Computed values

crystal; space group; theory; result
hexagonal antiperovskite Ba3SbN; No. 194; r2SCAN+rVV10; calculated energy gap 1.05 eV
NiRuIr2; No. 139; r2SCAN; volume 13.2 Å³ per atom